Simulation summary

Q: What does DFT-r2SCAN give for infinite-layer CuCaO$_2$ ((100) biaxial strain, ε$_∥$ = +3%, ε$_⊥$ = 0)?
A: The density of states N(E) averaged over approximately E$_F$ ± 0.2 eV is 0.178 states/eV per atom, the mean Fermi velocity ⟨v$_F$⟩ is 6.694 10⁵ m/s, the strain energy is 17.64 meV per atom and the mean biaxial stress (tension positive) is 7.466 GPa.